DFT results

Task: estimate the r²SCAN on r²SCAN+rVV10 geometries result for a surface Al atom (bonded to 3 N, and to Cl of the adsorbate; 1.7 Å below the adsorbate-free surface's top heavy atom; one of 2 alike) beside intact adsorbed AlCl3 on AlN(0001) with 0.75 F per top-layer Al atom (at a coverage of 1.00/nm²) (remark: the slab has an unscreened polarization field; partly dissociated, with a bond stretched by over 18%; at best metastable, as a reacted form is lower; a bond of the surface opens).
Answer: Bader charge of Al (ground state) 2.40 e, Bader charge of Al (with the core hole, counting its charge) 2.63 e and range of the initial-state Al 2p3/2 shifts over the like atoms (highest less lowest) 0.10 eV

Task: estimate the r²SCAN on r²SCAN+rVV10 geometries result for a surface Al atom (bonded to 7 Al, and to C of the adsorbate; 0.4 Å above the adsorbate-free surface's top heavy atom) beside intact adsorbed CoCp(CO)2 on bare Al(111) (coverage 0.91 per nm²) (remark: partly dissociated, with a bond stretched by over 18%).
Answer: Bader charge of Al (ground state) 0.78 e and Bader charge of Al (with the core hole, counting its charge) -0.49 e